Simulation summary

[r2SCAN+D3(BJ)] AuAg8In3 (space group P3m1), neutral Au-on-Ag antisite (site 7 of 8), 48-atom cell (remark: doubtful): density of states within about 0.4 eV of the Fermi energy = 0.227 states/eV per atom
[DFT-r2SCAN] LaCoAs2 (space group P4/nmm), neutral Co vacancy, 32-atom cell (remark: doubtful): density of states within about 0.4 eV of the Fermi energy = 0.546 states/eV per atom, spin polarization near E_F = 0.80 %, total spin magnetic moment of the cell = 4.608 μB, largest on-site spin moment = 1.165 μB
[DFT-HSE06] LaRuFeP2 (space group I-4m2), Hf substituting for La, 1 in 5: density of states within about 0.4 eV of the Fermi energy = 0.274 states/eV per atom
[HSE06+D3(BJ)] Hf₃SSe₃Te₂ (space group No. 156): density of states within about 0.4 eV of the Fermi energy = 0.120 states/eV per atom
[DFT-PBEsol] Ni3InC (space group R-3m): density of states within about 0.4 eV of the Fermi energy = 0.504 states/eV per atom
[DFT-PBEsol] CuPt₈Y₃ (space group No. 8): density of states within about 0.4 eV of the Fermi energy = 0.577 states/eV per atom
[r2SCAN+SOC] InZn₂AgSc₄ (space group No. 166): density of states within about 0.4 eV of the Fermi energy = 0.755 states/eV per atom
[HSEsol] Sc₇Ge₂Te₂ (space group No. 44), neutral Geᵢ center, 33 atoms per supercell: density of states within about 0.4 eV of the Fermi energy = 0.586 states/eV per atom